NiCuS2 in No. 122 | r2SCAN | interband ε2 (3 eV): 3.6 | interband ε2 (5 eV): 2.1
ordered Mg0.125Zn0.875Se in No. 216 | GW (G0W0 from r²SCAN) | quasiparticle weight at valence top: 0.78 | quasiparticle weight at conduction bottom: 0.81 | theoretical band gap with spin-orbit coupling: 2.69 eV
Zr6C2N in No. 162 | r2SCAN | absorption of a small sphere in water (400 to 700 nm): 16 μm²/μm³ | absorption of a small sphere in water (700 to 1350 nm): 6.9 μm²/μm³
MgAg2In in P63/mmc | r2SCAN | field gradient Vzz (In): -8.10 ×10²¹ V/m² | field gradient's asymmetry (In): 0.00 | quadrupole coupling size (In): 151 MHz | highest NQR line (In): 25.2 MHz
Y3BBi in No. 221 | r²SCAN+rVV10 | interband ε2 (0.5 eV): 14 | interband ε2 (0.75 eV): 15 | interband ε2 (1 eV): 18 | interband ε2 (1.25 eV): 19 | interband ε2 (1.5 eV): 17 | interband ε2 (2 eV): 14
Ga2Co2La2N in No. 12 | r2SCAN | states at the Fermi level per eV per atom of its element (La 5d): 0.28 | states at the Fermi level per eV per atom of its element (La 4f): 0.061 | states at the Fermi level per eV per atom of its element (Co 3d): 0.45 | states at the Fermi level per eV per atom of its element (Ga 4s): 0.019 | states at the Fermi level per eV per atom of its element (Ga 4p): 0.26 | states at the Fermi level per eV per atom of its element (N 2p): 0.11
Bi5PdBa2 in No. 107 | r²SCAN+rVV10 | reflectance (450 nm): 50 % | reflectance (550 nm): 60 % | reflectance (633 nm): 61 % | reflectance (650 nm): 61 %
Pt6FeSc in No. 123 | r2SCAN | energy of formation: -0.7 eV per atom
KCr2O4 in P2/m | r²SCAN+U | magnetisation: 0.63 T | spin polarisation at Fermi level: 100 %
VO5Se in No. 15 | r2SCAN | distance to the next valence band of its spin: 0.00 eV
MnTiGe in No. 189 | r2SCAN | field gradient Vzz (Ti): -1.38 ×10²¹ V/m² | field gradient's asymmetry (Ti): 0.96 | quadrupole coupling size (Ti): 8.25 MHz | highest NQR line (Ti): 1.59 MHz | field gradient Vzz (Mn): 1.22 ×10²¹ V/m² | field gradient's asymmetry (Mn): 0.33
AlCaF6 in No. 225 | r2SCAN | log moment slope with log volume: 0.01 | hydrostatic bulk modulus: 62.0 GPa